Computed values

Within PBE+D4, a (100) slab of orthorhombic ordered Ga₀.₈Al₀.₂P (space group #44) (7.8 Å thick) (remark: doubtful: it includes the strain energy of another functional's geometry) is found to have a surface formation energy of 1.08 J/m². Within PET-OMAD-S (machine-learned potential), a (110) slab of 3C-AlN (13.9 Å thick) is found to have a surface formation energy of 2.34 J/m².